Calculated properties

Task: estimate the RPBE result for a Si dangling bond (backed by three Si, a centre of the Pb family) near the interface of (001) silicon with a Si2N2O overlayer (0.8 Å into the Si from interface 1, total charge 0, reaction: Si-H + H2O → Si-OH + H2) (remark: one path at one site in one model; the bonds that change differ from those named; not checked against measurements).
Answer: E_rel of the initial state (ref. charge-neutral passivated site alone and free H2O) 0.79 eV, transition-state energy ETS referenced to the isolated neutral passivated dangling bond and H2O(g) 2.72 eV and energy of the final configuration relative to an isolated uncharged passivated centre and one H2O molecule in vacuum 0.58 eV

Task: estimate the RPBE result for a Si dangling bond (backed by two C and one N) near the interface of nitrided SiO2 on 4H-SiC(11-20) (0.6 Å into the 4H-SiC from interface 1, total charge 0, reaction: Si-H + H2O → Si-OH + H2) (remark: one path at one site in one model; not checked against measurements).
Answer: E_rel of the initial state (ref. charge-neutral passivated site alone and free H2O) 1.16 eV, transition-state energy ETS referenced to the isolated neutral passivated dangling bond and H2O(g) 2.08 eV and energy of the final configuration relative to an isolated uncharged passivated centre and one H2O molecule in vacuum 0.70 eV